Simulation summary

compound  functional  remark  shortest bond from adsorbate Ru to surface Ru [Å]  shortest bond from adsorbate C to surface Ru [Å]  shortest bond from adsorbate H to surface Ru [Å]  shortest bond from adsorbate O to surface Ru [Å]  longest C-C bond length within the adsorbate [Å]  longest Ru-C bond length within the adsorbate [Å]
Ru(CH3CH)Cp(CO)2 adsorbed on Ru(10-15)  rev-vdW-DF2  some starts fell apart, so it may be short-lived  2.67  2.05  1.92  2.32  1.52  2.50